Computed values

aqueous [GeF(OH)2]⁻, trigonal pyramidal, singlet / ωB97M-V/SMD//B3LYP-D4 with no outer waters / IAO-derived charge on the germanium atom: 0.81 e / q_IAO(F ligand): -0.68 e / mean IAO partial charge on the OH ligands: -0.57 e / net atomic charge of the most positive H from IAO population analysis: 0.380 e
amorphous-phase Ga2O3, 25 non-hydroxyl O atoms (those within 4 Å of the defect) at an O vacancy holding two H (charge +2; as one H on metal and a hydroxyl; the missing O was bonded to 3 Ga; nearest metals Ga at 1.9 Å, Ga at 2.3 Å, Ga at 2.5 Å, Ga at 2.7 Å and Ga at 2.9 Å) / r2SCAN meta-GGA (remark: not checked against measurements; a learned potential made the glass; without the cell's charged background, about 0.2 eV higher per unit of positive charge) / initial-state contribution to the mean oxygen 1s binding-energy shift from the same atoms in the absence of the defect: 0.21 eV
amorphous HfO2 with 6.7 F per nm², F atom (bonded to W, and to Hf of the surface; one of 3 alike) of intact adsorbed WF6, coverage 0.84 per nm² / r²SCAN ΔSCF on r²SCAN+rVV10 geometries (remark: its lab check passed, but had no case like this; one small patch, and a learned potential made the glass; the surface is metastable, as it has a lower form; a bond of the surface opens) / E_B(F 1s) (adsorbate-free surface E_vac = 0, calibrated to one experimental line): 690.91 eV
amorphous In-Ga-Zn oxide (In:Ga:Zn = 1:3:2), O atom (bonded to 1 Ga and 2 Zn; 1.85 Å from the defect) at interstitial H (charge +1; as a hydroxyl; nearest metals Zn at 2.2 Å, Zn at 2.4 Å, In at 2.6 Å, Zn at 2.6 Å and Ga at 2.9 Å) / HSE06 on r²SCAN geometries (remark: such values missed their lab check; a learned potential made the glass) / ¹⁷O quadrupolar coupling constant C_Q: 5.90 MHz
vitreous Y2Si2O7, cell size: 110 atoms, number of cells: 5 / PBE0-D3(BJ) on r²SCAN+rVV10 geometries (remark: a learned potential made the glass) / calculated Γ-point bandgap (median, with band-tail states): 6.71 eV
Si-substituted InAlP2 (P-4m2, 12.5% of the In sublattice, dopant concentration 1.4×10²¹ cm⁻³), non-SOC calculation, ordered alloy host at its undoped r2SCAN lattice constants, periodic neutral impurity array / r2SCAN meta-GGA (remark: the same calculation in HSE06 missed its lab check; the sampled k-points may miss some valleys) / electron optical mass in the jellium-doped pure host at equal carrier density: 0.445 m₀ / unscreened ω_p of the jellium-compensated pristine host at equal electron concentration: 2.05 eV
the gas-phase protolysis Pt(CH3)Cp(OH)2 + H2O → PtCp(OH)3 + CH4 / PW6B95-D3(BJ)//ωB97X-D3(BJ) (remark: the same calculation in ωB97M-V missed its lab check on activation energies) / activation enthalpy at 298 K relative to the separated reactants on the singlet surface: 193.5 kJ mol⁻¹
metal–ferroelectric–metal stack (P4mm PbZr0.5Ti0.5O3 (001) film, IrAl (001) electrodes with Ir termination, short-circuited), 16 cation planes thick, ending in (Zr,Ti)O2 below and PbO above, ordered alloy, CsCl-type IrAl strained to fit the film, abrupt single-domain model, polarized away from the top interface / r²SCAN+rVV10 (remark: not checked against measurements) / mean out-of-plane polar cation–anion off-centring in the bulk material: 0.42 angstrom
MgCl2(10-14) facet, reaction Mg(tfac)* + Cl* → Mg vacancy + MgCl(tfac)(g) (tfac = trifluoroacetylacetonate) at a top Mg atom (originally bonded to 5 Cl), cell area 1.56 nm² / r²SCAN+rVV10 (remark: not checked against measurements) / E_des of the etch product: 2.83 eV
amorphous ternary oxide containing gallium and zinc in a mole ratio of 2 to 1, O atom (bonded to 2 Ga and 1 Zn at 1.86 to 1.95 Å) (the higher in coupling of 2 such), defect-free, melt-quenched sample 5 / HSE06 on r²SCAN geometries (remark: such values missed their lab check; a learned potential made the glass) / ¹⁷O quadrupolar coupling constant C_Q: 5.99 MHz
cubic Y2O3 (Ia-3), F on O's site next to a vacancy of O, charge 0, spin 1/2, about C1 symmetry, nucleus: Y with 5 O at 2.27 to 2.32 Å, 4.05 Å from the atom with the most spin / DD-PBE0 on HSE06 geometries / ∫(ρ↑ − ρ↓) dV over the atom's Voronoi cell: 0.099 electrons
hydroxylated α-cristobalite SiO2(101) (single silanols, 4.9 OH/nm²), C atom (in C8H17CoN2; bonded to 2 N and C) of the adsorbed product of the step O-H* + Co(iPr-amd)2 → O-Co(iPr-amd)* + HiPr-amd (iPr-amd = N,N'-diisopropylacetamidinato), surface coverage 0.61 nm⁻² / HSE06 ΔSCF on r²SCAN+rVV10 geometries (remark: its lab check passed, but had no case like this; the product may have lower forms; less sure, as electrons probably drifted into a level that the hole pulls down) / E_B(C 1s) (adsorbate-free surface E_vac = 0, calibrated to one experimental line): 292.23 eV